Simulation summary

| crystal | system | functional | ionization energy [eV] | measured |
|---|---|---|---|---|
| wurtzite mercury telluride | (10$\bar{1}$0) face, 16.0 Å slab | DFT-PBEsol | 4.85 | HgTe (F-43m): ionisation energy = 5.5 eV (photoelectric threshold) |